Formula, Space group, System, Method, Result
wurtzite CdSe, P63mc, interstitial Fe, r2SCAN+rVV10, "distance from the Fe atom to its nearest neighbour, Se (charge +2) 2.41 Å; distance from the Fe atom to its nearest neighbour, Se (charge +1) 2.44 Å"
2H-MoSe2, P63/mmc, Fe on Mo's site, HSE06, "distance from the Fe atom to its nearest neighbour, Se (charge 0) 2.45 Å; displacement of the Fe atom from the lattice site (charge 0) 0.07 Å; distance from the Fe atom to its nearest neighbour, Se (charge -1) 2.42 Å; displacement of the Fe atom from the lattice site (charge -1) 0.09 Å; distance from the Fe atom to its nearest neighbour, Se (charge -2) 2.50 Å; displacement of the Fe atom from the lattice site (charge -2) 0.01 Å"